formula & system & theory & remark & quadrupole coupling C_Q of ¹⁷O [MHz] \\
\hline
amorphous InGaZnO4 of low density (4.75 g/cm³) & O atom (bonded to 3 In and 1 Ga at 1.87 to 2.38 Å), defect-free, quenched sample 4 & LAK on r2SCAN geometries & such values missed their lab check; a learned potential made the glass & -2.45 \\